Task: estimate the DD-RSH-CAM result for C_Al in Ga₃AlP₄ (space group P4̄3m) (an ordered alloy).
Answer: nearest-neighbour distance d_NN of C (neighbour: P), charge +1 1.97 Å, C displacement from the ideal lattice site, charge state +1 0.02 Å, nearest-neighbour distance d_NN of C (neighbour: P), charge -1 1.82 Å and C displacement from the ideal lattice site, charge state -1 0.78 Å

Q: What does r²SCAN give for Cᵢ in GaAl₃P₄ (space group P4̄3m) (an ordered alloy)?
A: The nearest-neighbour distance d_NN of C (neighbour: P), charge +2 is 1.63 Å, the nearest-neighbour distance d_NN of C (neighbour: P), charge +1 is 1.66 Å, the nearest-neighbour distance d_NN of C (neighbour: P), charge 0 is 1.70 Å, the nearest-neighbour distance d_NN of C (neighbour: P), charge -1 is 1.77 Å and the nearest-neighbour distance d_NN of C (neighbour: P), charge -2 is 1.85 Å.